First-principles data

According to r²SCAN, ZrAl₃ (zirconium trialuminide) in I4/mmm, No. 139 (D023 structure, in tension along [001], other stresses relaxed) (remark: past the first instability in r2SCAN) has a strain perpendicular to both the pulling direction and [100] at 15% axial extension of -1.5 %, a strain perpendicular to both the pulling direction and [100] at 17.5% axial extension of -1.9 %, a strain perpendicular to both the pulling direction and [100] at 20% axial extension of -2.3 % and a strain perpendicular to both the pulling direction and [100] at 22.5% axial extension of -3.0 %.

At the r²SCAN level, As on Si's site next to S on C's site in 4H-SiC in P63mc (4H polytype, charge +1, on the Si site with 4 C at 1.89 to 1.90 Å and the C site with 4 Si at 1.88 to 1.90 Å) (remark: such values missed their lab check) shows a ΔEB(C 1s) relative to the perfect crystal (initial state, mean of 3 atoms 2.3 Å from the defect centre) of 0.87 eV, a ΔEB(Si 2p) relative to the perfect crystal (initial state, mean of 3 atoms 2.9 Å from the defect centre) of 0.92 eV, a ΔEB(C 1s) relative to the perfect crystal (initial state, mean of 4 atoms 3.4 Å from the defect centre) of 0.57 eV, a ΔEB(Si 2p) relative to the perfect crystal (initial state, mean of 3 atoms 3.6 Å from the defect centre) of 0.32 eV and a ΔEB(C 1s) relative to the perfect crystal (initial state, mean of 3 atoms 4.1 Å from the defect centre) of 0.20 eV.

At the r2SCAN+rVV10 level, the band of the O-H stretch of hydrogen-bonded OH bonded to Si (the lower in wavenumber of 2 such; one mode per cell) at the reacting site after the step Hf-O-H* + GaMe3 → Hf-O-GaMe2* + CH4 (earlier: HfCl4 binds at O-H and loses Cl as HCl, then H2O replaces the grafted group's Cl with OH, releasing HCl (three times)) on alpha-cristobalite SiO₂ (101) surface carrying 4.9 × 10¹⁴ single silanols/cm² (1.6 nm² cell) (remark: not checked against measurements; the product may have lower forms) shows an out-of-plane IR intensity per cell of 410 km/mol.

According to r2SCAN+rVV10, the reaction H2 → H* + H* (dissociative adsorption) on bare HfO₂(1̄11) (monoclinic) (1.31 nm² cell) (remark: this method missed its lab check on barriers) has an E(TS) − E(adsorbed reactants) of 0.70 eV, a ΔE‡ relative to separated reactants of 0.49 eV, an activation barrier for the reverse reaction of 0.31 eV and an overall reaction barrier, taken as the largest uphill energy difference from any earlier to any later state of 0.70 eV.

According to r²SCAN, In at the [11̄00](112̄2) STGB in hcp Ru (tilt axis [11̄00], boundary plane (112̄2)) (most stable site, one solute atom per 0.95 nm²) has a minimum In-Ru distance from the solute of 2.69 Å, a Bader charge of the In solute of 0.58 e and an indium solute atomic volume from Voronoi analysis of 15.4 Å3.

At the HSE06 on r2SCAN geometries level, an O atom (bonded to 3 In and 1 Ga; 3.97 Å from the defect) at an O vacancy (charge +2; the missing O was bonded to 4 In; nearest metals In at 2.2 Å, In at 2.4 Å, In at 2.6 Å, In at 2.7 Å and In at 3.5 Å) in amorphous InGaO_x (In/Ga = 2/1) (remark: such values missed their lab check; a learned potential made the glass) shows an electric quadrupole coupling constant C_Q of the O-17 nucleus of -1.17 MHz.

At the DD-PBE0 level, a-SnO₂ with interstitial H (156-atom sample no. 3) (remark: a learned potential made the glass; not checked against measurements) shows a +1/-1 charge-state transition level measured downward from the CBM (each charge at its preferred site, non-hydride configurations excluded at -1) of -1.04 eV and a (+1/-1) charge transition level below the conduction band minimum, between the most stable site of each charge state of -0.59 eV.

According to HISS, a Ga–Fe defect pair (Ga_Si–Feᵢ) in diamond cubic elemental silicon (net spin 4 μB at charge +1 and 3 μB at charge 0) (remark: such values missed their lab check) has a relaxation energy in charge state +1, from the equilibrium geometry of charge state 0 of 0.08 eV, a Huang–Rhys factor in charge state +1, starting from the geometry of charge state 0 of 4.2, an effective phonon energy ħΩ in charge state +1, along the +1/0 configuration coordinate of 20 meV, a relaxation energy in charge state 0, from the equilibrium geometry of charge state +1 of 0.09 eV, a Huang–Rhys factor in charge state 0, starting from the geometry of charge state +1 of 4.3 and an effective phonon energy ħΩ in charge state 0, along the +1/0 configuration coordinate of 22 meV.

At the DD-r2SCAN level, C on O's site in wurtzite ZnO in P63mc (net spin 2 μB at charge 0 and 1 μB at charge -1) (remark: such values missed their lab check) shows a vertical optical transition energy for electron ionization at q = -1 of 1.43 eV and a vertical emission energy for radiative hole capture at charge state -1 of 1.92 eV.

According to r²SCAN, brittle cleavage on a (100) plane containing an interstitial hydrogen layer in Ir (iridium) in Fm3̄m, No. 225 (27.08 H per nm² or 2 per primitive cell of the plane, neutral cell, cut between atomic planes 1.92 Å apart) (remark: not checked against measurements; the guests by themselves already part the crystal) has a change in work of separation per H solute atom vs. the undoped crystal, without surface relaxation of -1.52 eV, a σ_max of the rigid traction–separation curve of 0.81 GPa and a change in peak cohesive stress (σ_max − σ_max,pure)/σ_max,pure of -98.3 %.

At the PBEsol ΔSCF on r2SCAN+rVV10 geometries level, an F atom (bonded to C; F-C 1.35 Å) of intact adsorbed hexafluorobutadiene on amorphous Al₂O₃ surface at a coverage of 7.2 F atoms per nm² (coverage 0.90 per nm²) (remark: its lab check passed, but had no case like this; one small patch, and a learned potential made the glass; the surface is metastable, as it has a lower form) shows a F 1s core ionization energy (relative to the vacuum level of the surface with no adsorbate, calibrated using one experimental peak) of 693.81 eV.

According to rev-vdW-DF2, the transition-state structure for F diffusing into TiSi(210) (Si/Ti termination) (axes b < c < a, the most weakly bound atom of an adsorbed layer of 10.3 F atoms/nm² (10 per cell), with the others left on the surface, between its most stable site up to 2.15 Å deep and that 2.15 to 4.3 Å deep) has a F vib. freq. (fixed host, lower of 2 modes ⊥ to path) of 320 cm^-1 and an upper transverse-mode frequency of fluorine in the rigid-lattice approximation of 398 cm^-1.